First-principles data

HfNTi (Pmn2₁) | r2SCAN meta-GGA | density of states within about 0.4 eV of the Fermi level 0.451 states/eV per atom
MoN₂Ti (P6̄m2) | DFT (PBE) | density of states within about 0.4 eV of the Fermi level 0.330 states/eV per atom
Au₃Ni₃Sn₂ (R3̄m), Zn dopant on an Au site (Zn_Au) (8-fold site), dopant: Zn, 8.33% | r2SCAN meta-GGA | density of states within about 0.4 eV of the Fermi level 0.453 states/eV per atom
Ta4GeC3 (P-43m) | DFT (PBEsol) | density of states within about 0.4 eV of the Fermi level 0.427 states/eV per atom
Co3In2S2 (R-3m), neutral N interstitial, 28-atom cell | r2SCAN meta-GGA | density of states within about 0.4 eV of the Fermi level 0.448 states/eV per atom
CaCuP (P6₃/mmc), Mg dopant on a Cu site (Mg_Cu), 1/8 substitution | DFT-LDA (remark: doubtful) | density of states within about 0.4 eV of the Fermi level 0.222 states/eV per atom
N₃NbTaV (P3m1) | revTPSS | density of states within about 0.4 eV of the Fermi level 0.133 states/eV per atom
alpha-MoB2 (P6/mmm), neutral B vacancy, 24-atom cell | DFT (PBEsol) | density of states within about 0.4 eV of the Fermi level 0.449 states/eV per atom
HfZrTiN3 (P3m1) | DFT-LDA | density of states within about 0.4 eV of the Fermi level 0.338 states/eV per atom
Ni₂RuSi₆ (Immm), neutral Ru interstitial (Ruᵢ), 36-atom simulation cell | r2SCAN meta-GGA | density of states within about 0.4 eV of the Fermi level 0.214 states/eV per atom
MoPtSe₃Te (P3m1), I dopant on a Te site (I_Te), 1/4 substitution | DFT-LDA | density of states within about 0.4 eV of the Fermi level 0.514 states/eV per atom
Al₄TaTi (Amm2), neutral Al monovacancy (V_Al) (site 2 of 4), 36-atom simulation cell | DFT (PBE) | density of states within about 0.4 eV of the Fermi level 0.453 states/eV per atom
HfPtSe₄ (P3̄m1), Sb dopant on a Se site (Sb_Se) (next to 3 Pt), dopant: Sb, 25% | vdW-DF | density of states within about 0.4 eV of the Fermi level 0.498 states/eV per atom
CoNb₄P (P4/mcc), neutral Co monovacancy (V_Co), 24-atom simulation cell | r2SCAN meta-GGA | density of states within about 0.4 eV of the Fermi level 0.883 states/eV per atom
Cd₅Sn (R32), neutral Cd monovacancy (V_Cd) (next to 9 Cd and 3 Sn), 24-atom simulation cell | DFT (PBEsol) (remark: doubtful) | density of states within about 0.4 eV of the Fermi level 0.364 states/eV per atom
GeIrPd (P4/nmm) | TPSS | density of states within about 0.4 eV of the Fermi level 0.632 states/eV per atom